DFT results

| Crystal | Space group | Method | Volume [Å³ per atom] |
|---|---|---|---|
| Cs3Ca2Cl7 | I4/mmm | r2SCAN+rVV10 | 33.1 |